Calculated properties

crystal  space group  theory  remark  ΔE_mix vs. C2/c Zn2WO4 and C2/c Hg2WO4 [meV atom⁻¹]
triclinic Zn3HgW2O8  #1  HSE06 hybrid DFT  doubtful: the cell and its end members may not have kept one structure  -43.88